Computed values

[r²SCAN] zinc-blende InP [F-43m], O on P's site next to O on P's site, charge +2, C2v symmetry, atom: the other of the defect's two O, with 3 In as neighbours (remark: the structure may be metastable in r2SCAN): ωE (stiffest axis, all other atoms clamped) = 389 cm^-1, Einstein wavenumber along the intermediate principal axis (all other atoms fixed) = 375 cm^-1, Einstein-oscillator wavenumber ν̃_E for one atom vibrating along its axis of smallest force constant in an otherwise rigid lattice = 219 cm^-1
[PBEsol at r2SCAN's lattice] 4H-silicon carbide, (F_C–Sc_Si) defect complex, 4H polytype, charge +1, Cs symmetry, atom: the defect's F, with 2 Si and 1 Sc as neighbours: ωE (stiffest axis, all other atoms clamped) = 393 cm^-1
[PBEsol at r2SCAN's lattice] cubic diamond (carbon), (S_C–S_C) defect complex, charge +2, C3v symmetry, atom: the defect's S with the shorter distance to its nearest C, with 3 C and 1 S as neighbours: ωE (stiffest axis, all other atoms clamped) = 725 cm^-1
[PBEsol at r2SCAN's lattice] aluminum nitride, (Si_Al–Ti_Al) defect complex, charge +1, C1 symmetry, atom: the defect's Si, with 4 N as neighbours: ωE (stiffest axis, all other atoms clamped) = 562 cm^-1
[r²SCAN] gallium(III) arsenide, (O_As–Hᵢ) defect complex, charge 0, C3v symmetry, atom: the defect's O, with 3 Ga and 1 H as neighbours (remark: the cell may be too small): ωE (stiffest axis, all other atoms clamped) = 403 cm^-1, Einstein wavenumber along the intermediate principal axis (all other atoms fixed) = 403 cm^-1, Einstein-oscillator wavenumber ν̃_E for one atom vibrating along its axis of smallest force constant in an otherwise rigid lattice = 280 cm^-1
[PBEsol at r2SCAN's lattice] baddeleyite (zirconium dioxide), (Si_Zr–Ta_Zr) defect complex, charge -1, C1 symmetry, atom: the defect's Si, with 3 O as neighbours: ωE (stiffest axis, all other atoms clamped) = 420 cm^-1